PBE+D3(BJ) run on Ga₂TeSe (P6₃mc, hexagonal), +3% biaxial strain in the (0001) plane finished: lowest Γ-point phonon frequency excluding acoustic modes (imaginary reported as negative) = 21.39 cm-1
DFT-PBE run on TiSi₂C₃ (I4̄m2, tetragonal), -1% biaxial strain in the (001) plane finished: lowest Γ-point phonon frequency excluding acoustic modes (imaginary reported as negative) = 208.6 cm-1
PET-MAD-S 1.6 (machine-learned potential) run on Si₂GeSn (P3m1, trigonal) finished: lowest Γ-point phonon frequency excluding acoustic modes (imaginary reported as negative) = 66.04 cm-1
DFT-PBEsol run on elpasolite Na₂LiAlH₆, +1% uniaxial strain along [110] finished: lowest Γ-point phonon frequency excluding acoustic modes (imaginary reported as negative) = -301.2 cm-1, average ε_∞ = 3.763, n_avg (long-wavelength limit, mean over directions) = 1.940
DFT-PBEsol run on HfZrO₄ (hafnium zirconate) (C2/m, monoclinic) finished: lowest Γ-point phonon frequency excluding acoustic modes (imaginary reported as negative) = 69.65 cm-1
DFT-PBEsol run on K₂HF (P4/mmm, tetragonal), +1% biaxial strain in the (110) plane finished: lowest Γ-point phonon frequency excluding acoustic modes (imaginary reported as negative) = 90.50 cm-1, average ε_∞ = 2.393, n_avg (long-wavelength limit, mean over directions) = 1.547
PET-MAD-S 1.6+D3(BJ) (machine-learned potential) run on GeSSe (C2/m, monoclinic) finished: lowest Γ-point phonon frequency excluding acoustic modes (imaginary reported as negative) = 93.40 cm-1
DFT (LDA) run on half-Heusler LiMgBi (F4̄3m, cubic) finished: lowest Γ-point phonon frequency excluding acoustic modes (imaginary reported as negative) = 206.8 cm-1
PET-OMat-S (machine-learned potential) run on Al₆PAs₂Sb₃ (P3m1, trigonal), +0.75% biaxial strain in the (0001) plane finished: lowest Γ-point phonon frequency excluding acoustic modes (imaginary reported as negative) = 36.67 cm-1
MACE-MPA-0 (machine-learned potential) run on IrPt2NiSi4 (Pm) finished: lowest Γ-point phonon frequency excluding acoustic modes (imaginary reported as negative) = 64.84 cm-1
PET-OMAD-S (machine-learned potential) run on intermetallic Tl₅AlBi₆ (I4/mmm, tetragonal) finished: lowest Γ-point phonon frequency excluding acoustic modes (imaginary reported as negative) = 21.96 cm-1
DFT-PBE run on Al2PSb (R3m), -2% biaxial strain in the (0001) plane finished: lowest Γ-point phonon frequency excluding acoustic modes (imaginary reported as negative) = 72.81 cm-1
DFT-PBEsol run on Pb₃CdSeTe₃ (Pmmm, orthorhombic), -2.4% uniaxial strain along [010] finished: lowest Γ-point phonon frequency excluding acoustic modes (imaginary reported as negative) = 22.83 cm-1
DFT (LDA) run on TaNbP2 (Imm2), +1% biaxial strain in the (010) plane, other dimensions held finished: lowest Γ-point phonon frequency excluding acoustic modes (imaginary reported as negative) = 159.8 cm-1
MACE-MPA-0 (machine-learned potential) run on In₃O₄Br (P4/mmm, tetragonal) finished: lowest Γ-point phonon frequency excluding acoustic modes (imaginary reported as negative) = -74.75 cm-1
DFT-PBEsol run on PbFCl-type SrFCl finished: lowest Γ-point phonon frequency excluding acoustic modes (imaginary reported as negative) = 104.2 cm-1